Simulation summary

crystal & space group & case & method & remark & result \\
\hline
CHCHCHCHC* → CHCHCH* + CHC* on Al/Ir-terminated IrAl(110) & - & - & rev-vdW-DF2 & this method missed its lab check & activation barrier from the adsorbed reactant 1.02 eV \\
AlSb & F-43m & C on Sb's site, charge -1 & r2SCAN & - & on-site force constant of C (in any direction) 12.9 eV/Å² \\